First-principles data

| Crystal | Space group | Case | Method | Result |
|---|---|---|---|---|
| CuAl4GaO8 | R3m, No. 160 | - | DFT-HSE06 | calculated E_gap 2.29 eV |
| Zr2CAs | P63/mmc | on the lattice of Ti2CAs | DFT-r2SCAN | mean nearest-neighbour distance 2.298 Å; mean bond length between the Zr site and its 3 nearest neighbours 2.209 Å |